{"formula": "tetragonal BiNi2In2Sb", "sg": "P-4m2, no. 115", "xc": "RPA@r²SCAN", "energy of mixing from InNiSb and InNiBi in the F-43m structure [meV/atom]": -3.779}